{"formula": "4H-silicon carbide", "case": "Be atom occupying a Si lattice site paired with an Al atom occupying a Si lattice site, 4H polytype, charge -1, spin 1, on the hexagonal site of Si and the hexagonal site of Si, about C1 symmetry, nucleus: Be with 3 C at 1.78 to 1.90 Å, part of the defect, 2.19 Å from the atom with the most spin", "xc": "HSE06", "remark": "the ground state is unsure; the sign means little, as η is near 1", "CQ(⁹Be) [MHz]": -1.28, "EFG asymmetry parameter η": 0.98}